First-principles data

formula; space group; case; theory; remark; result; lab value
ZnTa2O6; C2; (001)-oriented surface, 11.7 Å thick layer; DFT-PBE; -; theoretical minimum direct band gap 3.928 eV; bulk ZnTa2O6 (Pbcn): band gap 4.36 eV
SnSi2Ge3; P3m1; neutral O_i, 24-atom host supercell; DFT-PBEsol; -; DOS within ~0.4 eV of E_F 0.080 states/eV per atom; -
In2AsP; P3m1; -; DFT-PBE; -; "a-axis lattice constant 4.284 Å; unit-cell parameter c 7.044 Å; ρ 4.975 g/cm³; avg. NN distance r_NN 2.610 Å; mean nearest-neighbour (NN) distance of arsenic for a coordination number of 4 2.657 Å"; -
TiMoC; P3m1; -; LAK; -; DOS within ~0.4 eV of E_F 0.430 states/eV per atom; -
Ge4S2SeTe; Pm; -; DFT (LDA); -; volume 21.3 Å³ per atom; -
epsilon-Bi2O3; Pccn; (001)-oriented surface, 5.6 Å thick layer; HSE06@PBE; -; theoretical minimum direct band gap 2.534 eV; bulk Bi2O3 (β, tetragonal, P-421c): band gap 2.58 eV
Ga2TeSe; -; 2D sheet; hybrid DFT (HSE06); -; theoretical E_gap 2.11 eV; -
PbFI; -; Bi_Pb in a sheet, biaxially strained in plane by +1.5%, doped at 1 in 8; PW91; doubtful: it includes the strain energy of another functional's geometry; substitutional energy 1.69 eV; -